* wurtzite beryllium telluride (101̄0): G₀W₀@r2SCAN, with the vacuum from r2SCAN ionisation energy by G0W0 6.28 eV, electron affinity by G0W0 2.84 eV
* CrO₁₁Ti₄ (100) in P2₁/m: band alignment in G0W0 (on r2SCAN's bands) ionisation energy by G0W0 9.01 eV, electron affinity by G0W0 at the most stable face 6.58 eV
* Li₂O₆SnTe (100) in Pnn2: band alignment in G0W0 (on r2SCAN's bands) ionisation energy by G0W0 9.63 eV, electron affinity by G0W0 4.51 eV
* Cl₄HgLi₂ (010) in Cmmm: band alignment in G0W0 (on r2SCAN's bands) (remark: about 0.6 eV less on a face of like energy) ionisation energy by G0W0 8.44 eV, electron affinity by G0W0 at the most stable face 3.83 eV
* Ba₂Ge₅N₈ (010) in Pmn2₁, against: water: band alignment in G0W0 (on r2SCAN's bands) (remark: about 1.1 eV more on a face of like energy) ionisation energy by G0W0 5.03 eV, electron affinity by G0W0 1.30 eV, margin for making oxygen at pH 7 by G0W0 -0.22 eV, limiting margin for splitting neutral water by G0W0 at the most stable face -0.22 eV
* ordered AlGe₀.₅Si₀.₅SbO₆ (010) in Cmm2: band alignment in G0W0 (on r2SCAN's bands) ionisation energy by G0W0 9.81 eV, electron affinity by G0W0 at the most stable face 4.60 eV
* BiO₆ScSn (101̄0) in P321: band alignment in G0W0 (on r2SCAN's bands) (remark: about 0.5 eV less on a face of like energy) ionisation energy by G0W0 8.99 eV, electron affinity by G0W0 at the most stable face 6.00 eV
* O₁₁Ta₂W₂ (0001) in R3̄m: band alignment in G0W0 (on r2SCAN's bands) ionisation energy by G0W0 10.31 eV, electron affinity by G0W0 at the most stable face 5.50 eV
* BaO₆SrTeZn (111) in F4̄3m: band alignment in G0W0 (on r2SCAN's bands) (remark: from the mean of two faces 0.5 eV apart; about 1.4 eV more on a face of like energy; the crystal distorts in a learned potential) ionisation energy by G0W0 6.55 eV, electron affinity by G0W0 2.97 eV
* As₂Ga₂In₂O₁₁ (0001) in P321: band alignment in G0W0 (on r2SCAN's bands) ionisation energy by G0W0 11.12 eV, electron affinity by G0W0 at the most stable face 7.60 eV
* AsGa₂In₂O₁₀Tl (0001) in R3̄: band alignment in G0W0 (on r2SCAN's bands) ionisation energy by G0W0 11.46 eV, electron affinity by G0W0 at the most stable face 8.60 eV
* Li2TiCl6 in R-3, (0001) surface: band alignment in G0W0 (on r2SCAN's bands) ionisation energy by G0W0 9.57 eV, electron affinity by G0W0 5.15 eV
* AsCs₃GeLi₂P₂ (001) in P1̄: band alignment in G0W0 (on r2SCAN's bands) ionisation energy by G0W0 2.22 eV, electron affinity by G0W0 at the most stable face 0.07 eV
* Br₇F₉Pt₄ (100) in Pm: band alignment in G0W0 (on r2SCAN's bands) (remark: from the mean of two unlike faces) ionisation energy by G0W0 8.40 eV, electron affinity by G0W0 at the most stable face 6.49 eV
* AsLiO₆Te (100) in P4₂nm: band alignment in G0W0 (on r2SCAN's bands) ionisation energy by G0W0 10.02 eV, electron affinity by G0W0 6.66 eV
* α-PbO2-type germanium(IV) oxide (021) in Pbcn: band alignment in G0W0 (on r2SCAN's bands) (remark: about 0.6 eV less on a face of like energy) ionisation energy by G0W0 10.20 eV, electron affinity by G0W0 at the most stable face 5.48 eV
* Na3LuY2(P2S6)3 in P1, (0001) surface: band alignment in G0W0 (on r2SCAN's bands) ionisation energy by G0W0 8.07 eV, electron affinity by G0W0 at the most stable face 3.81 eV
* AlGaO₃ (010) in Pna2₁: band alignment in G0W0 (on r2SCAN's bands) ionisation energy by G0W0 9.94 eV, electron affinity by G0W0 at the most stable face 3.42 eV
* FrAl2SbTe2 in P-4m2, (001) surface: band alignment in G0W0 (on r2SCAN's bands) ionisation energy by G0W0 2.65 eV, electron affinity by G0W0 at the most stable face 0.48 eV
* O₁₁V₂W₂ (0001) in R3̄m: band alignment in G0W0 (on r2SCAN's bands) ionisation energy by G0W0 9.76 eV, electron affinity by G0W0 at the most stable face 7.03 eV
* digallium trisulfide (0001) in R3̄m: band alignment in G0W0 (on r2SCAN's bands) (remark: the crystal distorts in a learned potential) ionisation energy by G0W0 7.42 eV, electron affinity by G0W0 at the most stable face 6.27 eV
* InRb₇Te₄ (0001) in R3̄m: band alignment in G0W0 (on r2SCAN's bands) (remark: about 0.4 eV more on a face of like energy) ionisation energy by G0W0 3.53 eV, electron affinity by G0W0 at the most stable face 0.57 eV
* LiO₆SbSnZn (112̄0) in R3: band alignment in G0W0 (on r2SCAN's bands) (remark: a learned potential puts a cut that couldn't be used 0.16 J/m² lower) ionisation energy by G0W0 9.41 eV, electron affinity by G0W0 at the most stable face 5.37 eV
* Cs₂NaSeSi (001) in P4̄2m: band alignment in G0W0 (on r2SCAN's bands) ionisation energy by G0W0 2.48 eV, electron affinity by G0W0 at the most stable face -0.02 eV